Calculated properties

crystal, symmetry, functional, result
SrPd9Sb2, I41/amd, r²SCAN, free-carrier plasma energy without interband screening 3.36 eV; smallest principal Drude plasma energy ħω_p 2.69 eV; plasmonic FOM (−Re ε/Im ε) at 633 nm 0.31; opaque-surface solar absorptance α_sol 36 %; T_vis of a 10 nm film 24 %; hyperbolic window width 0.00 eV
Hf5In3, "P4/mmm, tetragonal", r²SCAN, free-carrier plasma energy without interband screening 3.95 eV; smallest principal Drude plasma energy ħω_p 2.60 eV; lowest-energy plasmon 14.63 eV; opaque-surface solar absorptance α_sol 46 %; T_vis of a 10 nm film 21 %; hyperbolic window width 0.00 eV
La2HfPt3Ge4, "P-4m2, tetragonal", r²SCAN, free-carrier plasma energy without interband screening 3.18 eV; smallest principal Drude plasma energy ħω_p 1.13 eV; lowest-energy plasmon 15.39 eV; opaque-surface solar absorptance α_sol 48 %; T_vis of a 10 nm film 27 %; hyperbolic window width 0.00 eV
Mg2Pd4AuTe, "R-3m, rhombohedral", r²SCAN, free-carrier plasma energy without interband screening 4.56 eV; smallest principal Drude plasma energy ħω_p 3.77 eV; lowest-energy plasmon 13.75 eV; plasmonic FOM (−Re ε/Im ε) at 633 nm 0.09; opaque-surface solar absorptance α_sol 42 %; T_vis of a 10 nm film 33 %
NiAuSn, "F-43m, cubic", r²SCAN, free-carrier plasma energy without interband screening 7.66 eV; lowest-energy plasmon 10.49 eV; plasmonic FOM (−Re ε/Im ε) at 633 nm 0.47; opaque-surface solar absorptance α_sol 29 %; T_vis of a 10 nm film 27 %; mean imaginary part of the interband dielectric function from 800 to 2500 nm 17
HfV2Al4, "I4/mmm, tetragonal", r²SCAN, free-carrier plasma energy without interband screening 1.98 eV; smallest principal Drude plasma energy ħω_p 1.47 eV; lowest-energy plasmon 17.20 eV; opaque-surface solar absorptance α_sol 47 %; T_vis of a 10 nm film 19 %; hyperbolic window width 0.00 eV
Sr2RhZn4Ga3, "P-4m2, tetragonal", r²SCAN, free-carrier plasma energy without interband screening 4.67 eV; smallest principal Drude plasma energy ħω_p 2.38 eV; lowest-energy plasmon 12.37 eV; plasmonic FOM (−Re ε/Im ε) at 633 nm 0.38; opaque-surface solar absorptance α_sol 35 %; T_vis of a 10 nm film 26 %
CaAg3Te3, "R-3, rhombohedral", r2SCAN+rVV10, free-carrier plasma energy without interband screening 2.53 eV; smallest principal Drude plasma energy ħω_p 2.46 eV; lowest-energy plasmon 13.19 eV; opaque-surface solar absorptance α_sol 71 %; T_vis of a 10 nm film 91 %; hyperbolic window width 0.00 eV
Hf2AgAu, "Pmma, orthorhombic", r²SCAN, free-carrier plasma energy without interband screening 3.81 eV; smallest principal Drude plasma energy ħω_p 3.13 eV; lowest-energy plasmon 12.93 eV; opaque-surface solar absorptance α_sol 47 %; T_vis of a 10 nm film 21 %; hyperbolic window width 0.00 eV
RbScAu2Sb2, "P-3m1, trigonal", r2SCAN+rVV10, free-carrier plasma energy without interband screening 2.49 eV; smallest principal Drude plasma energy ħω_p 0.36 eV; lowest-energy plasmon 11.34 eV; opaque-surface solar absorptance α_sol 59 %; T_vis of a 10 nm film 28 %; hyperbolic window width 0.08 eV
PdCuGa6, C2/m, r²SCAN, free-carrier plasma energy without interband screening 6.72 eV; smallest principal Drude plasma energy ħω_p 5.83 eV; lowest-energy plasmon 14.28 eV; plasmonic FOM (−Re ε/Im ε) at 633 nm 0.42; opaque-surface solar absorptance α_sol 27 %; T_vis of a 10 nm film 13 %
Ca3Au2Bi3, "Cmcm, orthorhombic", r2SCAN+rVV10, free-carrier plasma energy without interband screening 2.78 eV; smallest principal Drude plasma energy ħω_p 2.72 eV; lowest-energy plasmon 11.73 eV; opaque-surface solar absorptance α_sol 51 %; T_vis of a 10 nm film 23 %; hyperbolic window width 0.00 eV
Y2MgPd, P4/mmm, r²SCAN, free-carrier plasma energy without interband screening 3.96 eV; smallest principal Drude plasma energy ħω_p 3.37 eV; lowest-energy plasmon 11.35 eV; plasmonic FOM (−Re ε/Im ε) at 633 nm 0.24; opaque-surface solar absorptance α_sol 40 %; T_vis of a 10 nm film 37 %
W2Ni3Si Laves phase, -, r²SCAN, free-carrier plasma energy without interband screening 2.97 eV; smallest principal Drude plasma energy ħω_p 2.85 eV; lowest-energy plasmon 23.30 eV; opaque-surface solar absorptance α_sol 40 %; T_vis of a 10 nm film 18 %; hyperbolic window width 0.00 eV
Zr4CO, "P2/m, monoclinic", r²SCAN, free-carrier plasma energy without interband screening 3.00 eV; smallest principal Drude plasma energy ħω_p 2.50 eV; lowest-energy plasmon 16.56 eV; opaque-surface solar absorptance α_sol 50 %; T_vis of a 10 nm film 31 %; hyperbolic window width 0.00 eV
MgIr6Si4, "P-6m2, hexagonal", r²SCAN, free-carrier plasma energy without interband screening 3.46 eV; opaque-surface solar absorptance α_sol 49 %; T_vis of a 10 nm film 25 %; hyperbolic window width 0.00 eV; mean imaginary part of the interband dielectric function from 800 to 2500 nm 25
Ca2Zn17, R-3m, r²SCAN, free-carrier plasma energy without interband screening 4.89 eV; lowest-energy plasmon 11.95 eV; plasmonic FOM (−Re ε/Im ε) at 633 nm 0.27; opaque-surface solar absorptance α_sol 27 %; T_vis of a 10 nm film 13 %; hyperbolic window width 0.00 eV
Y4ZrSb5, "I4/m, tetragonal", r2SCAN+rVV10, free-carrier plasma energy without interband screening 3.05 eV; smallest principal Drude plasma energy ħω_p 3.00 eV; lowest-energy plasmon 15.36 eV; opaque-surface solar absorptance α_sol 59 %; T_vis of a 10 nm film 31 %; hyperbolic window width 0.00 eV
Ag3SnSe2S2, "C2, monoclinic", r2SCAN+rVV10, free-carrier plasma energy without interband screening 2.47 eV; smallest principal Drude plasma energy ħω_p 2.38 eV; lowest-energy plasmon 14.39 eV; opaque-surface solar absorptance α_sol 73 %; T_vis of a 10 nm film 68 %; hyperbolic window width 0.00 eV
Sc3Ag2Zn7, "R-3m, rhombohedral", r²SCAN, free-carrier plasma energy without interband screening 4.75 eV; smallest principal Drude plasma energy ħω_p 4.55 eV; lowest-energy plasmon 12.14 eV; plasmonic FOM (−Re ε/Im ε) at 633 nm 0.67; opaque-surface solar absorptance α_sol 36 %; T_vis of a 10 nm film 43 %
L10 TiIr, -, r²SCAN, free-carrier plasma energy without interband screening 6.19 eV; smallest principal Drude plasma energy ħω_p 5.60 eV; lowest-energy plasmon 13.31 eV; opaque-surface solar absorptance α_sol 43 %; T_vis of a 10 nm film 14 %; hyperbolic window width 0.01 eV
MnCo2Zn, "Imm2, orthorhombic", r²SCAN, free-carrier plasma energy without interband screening 5.61 eV; smallest principal Drude plasma energy ħω_p 5.39 eV; lowest-energy plasmon 15.16 eV; plasmonic FOM (−Re ε/Im ε) at 633 nm 0.05; opaque-surface solar absorptance α_sol 42 %; T_vis of a 10 nm film 30 %
NbNi4As2, P42/mnm, r²SCAN, free-carrier plasma energy without interband screening 2.53 eV; smallest principal Drude plasma energy ħω_p 2.35 eV; lowest-energy plasmon 20.01 eV; opaque-surface solar absorptance α_sol 44 %; T_vis of a 10 nm film 25 %; hyperbolic window width 0.00 eV
Ru2CrAl, "P4/mmm, tetragonal", r²SCAN, free-carrier plasma energy without interband screening 3.48 eV; smallest principal Drude plasma energy ħω_p 3.19 eV; lowest-energy plasmon 6.77 eV; plasmonic FOM (−Re ε/Im ε) at 633 nm 0.02; opaque-surface solar absorptance α_sol 40 %; T_vis of a 10 nm film 17 %